Calculated properties

A neutral Al-on-Cu antisite (AlCu) in delafossite AlCuO2 (R-3m) (referenced to the elemental phases, 28 atoms per supercell, biaxial ε∥ = +0.8% in (0001)) was studied in PBEsol, where its defect formation energy equals -0.38 eV. Within PBEsol, ordered Sn0.5Si0.5O2 (C222_1) is found to have a static permittivity of 5.5. Within LDA, a two-dimensional crystal of ordered Ta0.5Nb0.5S2 (remark: doubtful: it includes the strain energy of another functional's geometry) is found to have an energy of mixing from TaS2 and NbS2 as such sheets of -1.797 meV/atom. CuTe2Br(010) surface (P2_1/c) (thickness t = 9.6 Å) was studied in MACE-MPA-0 (machine-learned potential), where its surface energy equals 0.20 J/m2. A neutral Al-site vacancy (VAl) (next to 11 Al, 2 Cu, 1 Pt and 1 Ru) in Al8Cu2PtRu (C222) (supercell of 36 atoms) was studied in PBEsol, where its mean outward shift of the defect site's first shell of neighbours equals -0.020 Å and its largest shift of a host atom equals 0.261 Å. Within PBEsol+D3(BJ), ordered ZnS0.5Te0.5(11-20) surface (P3m1) (thickness t = 8.1 Å) (remark: doubtful: it includes the strain energy of another functional's geometry) is found to have a surface energy of 0.47 J/m2. Measurements on Lu2O3 (Ia-3) find an electron affinity of 2 eV. Within HSE06@PBE, the (0001) surface of A-type Lu2O3 (P-3m1) (11.4 Å film) is found to have an electron affinity of 2.37 eV. rock-salt InN(001) surface (thickness t = 9.4 Å) was studied in PET-OMAD-S (machine-learned potential), where its surface energy equals 0.84 J/m2. Within LDA, cubic K3Sb(110) surface (thickness t = 8.7 Å) is found to have a mean distance to the nearest neighbour of 3.383 Å, a distance between the film's outermost nuclei of 6.573 Å and a shortest distance between two atoms of 3.262 Å. Within PW91, Ge3N4 (P31c) is found to have a calculated band gap of 2.54 eV. A neutral O-site vacancy (VO) (site 4 of 4) in ordered YTa0.5Nb0.5O4 (P2) (24-atom supercell, referenced to the pure elements) was studied in SevenNet-l3i5 (machine-learned potential), where its defect formation energy equals 6.09 eV. ReMoSe4 (Cm) was studied in LDA, where its density of states within about 0.2 eV of the Fermi level equals 0.430 states/eV per atom.